{"compound": "third first-order saddle point for F⁻-induced rupture of the Zr-O bond in a Zr(OH)₃-OZr(OH)₃ cluster representing ZrO₂, in aqueous solution", "system": "1 further explicit water, etchant at 1 mol/L, a path on which the metal first binds the new group; at this point: Zr-O breaks", "method": "ωB97M-V/SMD//B3LYP-D4", "Wiberg bond index of the Zr–O bond to the leaving group": 0.10, "intrinsic atomic orbital partial charge on the central zirconium atom [e]": 1.77, "leaving O atom charge (IAO) [e]": -0.86}
{"compound": "transition state of the aqueous hydrolytic cleavage of Zr-O in Zr(OH)F₂-OZr(OH)₃ (ZrO₂ model cluster)", "system": "3 further explicit waters, in pure water, hydrolysis; at this point: Zr-O breaks", "method": "ωB97M-V/SMD//B3LYP-D4", "Wiberg bond index of the Zr–O bond to the leaving group": 0.05, "intrinsic atomic orbital partial charge on the central zirconium atom [e]": 1.85, "leaving O atom charge (IAO) [e]": -0.84}
{"compound": "INT2 structure on the aqueous-phase pathway for Zr–O scission of Zr(OH)₃-OZr(OH)₃ (a molecular model of ZrO₂) by the H₂PO₄⁻ anion", "system": "3 further explicit waters, etchant at 1 mol/L, a path on which the metal first binds the new group; at this point: with the bond whole and a new group other than water on the metal", "method": "ωB97M-V/SMD//B3LYP-D4", "Wiberg bond index of the Zr–O bond to the leaving group": 0.21, "leaving O atom charge (IAO) [e]": -0.70}
{"compound": "TS1 (Zr(OH)₃-OZr(OH)₃ + H₃PO₄, Zr–O cleavage, ZrO₂ cluster model, aq.)", "system": "1 further explicit water, etchant at 1 mol/L, a path on which the metal first binds the new group; at this point: Zr-O forms", "method": "ωB97M-V/SMD//B3LYP-D4", "Wiberg bond index of the Zr–O bond to the leaving group": 0.88, "intrinsic atomic orbital partial charge on the central zirconium atom [e]": 1.83, "leaving O atom charge (IAO) [e]": -0.82, "Wiberg index of the developing Zr···O bond": 0.05}
{"compound": "first intermediate in the cleavage of the Zr–O bond of the ZrO₂ cluster model Zr(OH)₃-OZr(OH)₃ by HF in aqueous solution", "system": "2 further explicit waters, etchant at 1 mol/L, a path on which the metal first binds the new group; at this point: with the bond whole and a new group other than water on the metal", "method": "ωB97M-V/SMD//B3LYP-D4", "Wiberg bond index of the Zr–O bond to the leaving group": 0.90, "intrinsic atomic orbital partial charge on the central zirconium atom [e]": 1.74, "leaving O atom charge (IAO) [e]": -0.83, "new-bond Zr–F Wiberg index": 0.62}